CaMgGa2 (space group Fm-3m) | GGA-PBEsol (remark: without LO-TO splitting) | highest optical phonon frequency at Γ: 210 1/cm
titanium tantalum germanide (Ti2TaGe) (space group P4/mmm, no. 123) | GGA-PBEsol (remark: without LO-TO splitting) | highest optical phonon frequency at Γ: 257 1/cm
cesium scandium sulfide (CsScS2) (space group P6_3/mmc, no. 194) | GGA-PBEsol (remark: without LO-TO splitting) | highest optical phonon frequency at Γ: 356 1/cm
Pb4SnSeTe4 (space group R-3m, no. 166) | GGA-PBEsol (remark: without LO-TO splitting) | highest optical phonon frequency at Γ: 134 1/cm
RbAlPH (space group P6_3mc, no. 186) | PET-OMat-S (machine-learned potential) (remark: without LO-TO splitting) | highest optical phonon frequency at Γ: 1642 1/cm
Co-Ga compound Co7Ga3 (space group C2/m, no. 12) | GGA-PBEsol (remark: without LO-TO splitting) | highest optical phonon frequency at Γ: 288 1/cm
lutetium orthotantalate (LuTaO4) (space group C2/m, no. 12) | MACE-MPA-0 (machine-learned potential) (remark: without LO-TO splitting) | highest optical phonon frequency at Γ: 828 1/cm
VPd (space group P4/mmm) | SevenNet-l3i5 (machine-learned potential) (remark: without LO-TO splitting) | highest optical phonon frequency at Γ: 212 1/cm
Y3PdZn3Ge2 (space group P-62m) | PET-OMat-S (machine-learned potential) (remark: without LO-TO splitting) | highest optical phonon frequency at Γ: 197 1/cm
Nb-In compound Nb8In (space group I4/mmm, no. 139) | GGA-PBEsol (remark: without LO-TO splitting) | highest optical phonon frequency at Γ: 231 1/cm
La5PAs4 (space group Immm, no. 71) | PET-OMat-S (machine-learned potential) (remark: without LO-TO splitting) | highest optical phonon frequency at Γ: 224 1/cm
lanthanum iridium cobalt oxide (LaIrCoO6) (space group P312, no. 149) | GGA-PBEsol (remark: without LO-TO splitting) | highest optical phonon frequency at Γ: 689 1/cm
Sc2InS (space group R3m) | MACE-MPA-0 (machine-learned potential) (remark: without LO-TO splitting) | highest optical phonon frequency at Γ: 314 1/cm
scandium palladium aluminum silicide (Sc3PdAl3Si2) (space group P-62m, no. 189) | PET-OMAD-S (machine-learned potential) (remark: without LO-TO splitting) | highest optical phonon frequency at Γ: 366 1/cm
TeSeF (space group P-1, no. 2) | SevenNet-0+D3(BJ) (machine-learned potential) (remark: doubtful: it relaxed to a cell whose proportions differ from the given one's by over 8%; without LO-TO splitting) | highest optical phonon frequency at Γ: 289 1/cm
Sc-Ni-Zn compound Sc6NiZn5 (space group Cmmm, no. 65) | PET-OMat-S (machine-learned potential) (remark: without LO-TO splitting) | highest optical phonon frequency at Γ: 236 1/cm
Mn-Fe-Al compound MnFeAl (space group I4mm, no. 107) | GGA-PBEsol (remark: without LO-TO splitting) | highest optical phonon frequency at Γ: 366 1/cm
HfZrAsP (space group P-3m1) | GGA-PBEsol (remark: without LO-TO splitting) | highest optical phonon frequency at Γ: 395 1/cm
copper platinum antimonide (CuPtSb) (space group Cmce, no. 64) | GGA-PBEsol (remark: without LO-TO splitting) | highest optical phonon frequency at Γ: 230 1/cm
LaCoBN (space group P4/nmm, no. 129) | GGA-PBEsol (remark: without LO-TO splitting) | highest optical phonon frequency at Γ: 923 1/cm
PtGeSb (space group P2_1/c, no. 14) | PET-OMat-S (machine-learned potential) (remark: without LO-TO splitting) | highest optical phonon frequency at Γ: 251 1/cm
Mg2Ti4CN (space group P-3m1, no. 164) | PET-MAD-S 1.6 (machine-learned potential) (remark: without LO-TO splitting) | highest optical phonon frequency at Γ: 637 1/cm
Hf-Nb-Mn-Co compound HfNbMnCo (space group F-43m, no. 216) | SevenNet-0 (machine-learned potential) (remark: without LO-TO splitting) | highest optical phonon frequency at Γ: 155 1/cm
hafnium selenide (Hf3Se) (space group Cmcm, no. 63) | PET-OMat-S (machine-learned potential) (remark: without LO-TO splitting) | highest optical phonon frequency at Γ: 204 1/cm
barium palladium germanide (BaPd2Ge) (space group R-3m, no. 166) | PET-OMAD-S (machine-learned potential) (remark: without LO-TO splitting) | highest optical phonon frequency at Γ: 199 1/cm
Sc-Co-Cu compound Sc3CoCu2 (space group P4/mmm, no. 123) | PET-OMat-S (machine-learned potential) (remark: without LO-TO splitting) | highest optical phonon frequency at Γ: 262 1/cm
NbPt3Al2 (space group P4/mmm) | GGA-PBEsol (remark: without LO-TO splitting) | highest optical phonon frequency at Γ: 341 1/cm
cadmium metastannate (CdSnO3) (space group R3c, no. 161) | GGA-PBEsol (remark: without LO-TO splitting) | highest optical phonon frequency at Γ: 676 1/cm
TaWCN (space group P-6m2, no. 187) | GGA-PBEsol (remark: without LO-TO splitting) | highest optical phonon frequency at Γ: 743 1/cm
potassium sodium cadmium antimonide (KNaCd2Sb2) (space group P-3m1, no. 164) | GGA-PBEsol (remark: without LO-TO splitting) | highest optical phonon frequency at Γ: 174 1/cm
Ir-In compound IrIn2 (space group Fm-3m, no. 225) | PET-OMat-S (machine-learned potential) (remark: without LO-TO splitting) | highest optical phonon frequency at Γ: 137 1/cm
iron tin germanide (Fe3SnGe) (space group R-3m, no. 166) | GGA-PBEsol (remark: without LO-TO splitting) | highest optical phonon frequency at Γ: 301 1/cm